DFT results

Q: What does PBEsol give for HfTaAl (#194)?
A: The formation energy per atom is -0.24 eV per atom.

Q: What does HSE06 give for Ge3Se2S (#38) ((001)-plane biaxial strain: -0.8%)?
A: The density of states N(E) averaged over approximately EF ± 0.2 eV is 0.047 states/eV per atom.

Q: What does WC give for MgMoMn2B4 (#47)?
A: The density of states N(E) averaged over approximately EF ± 0.2 eV is 0.522 states/eV per atom.

Task: estimate the rVV10 result for C4H10N2S4 (P21/c) (at 2 GPa).
Answer: calculated lowest direct band-gap energy E_dir 0.381 eV